First-principles data

## Ag2Ga2TeS3 in C2, monoclinic
strained cells' levels (r2SCAN, without spin-orbit coupling) results
electrons' deformation potential: 5.6 eV